Crystal; Space group; System; Method; μ(Pd) in the lowest-energy state [Bohr magnetons]; Defect relaxation volume in the ground state [Å³]; Nearest palladium-zirconium separation in the lowest-energy state [Å]
Zr; P6₃/mmc; Pd interstitial migration; DFT (r2SCAN); 0; 17.2; 2.52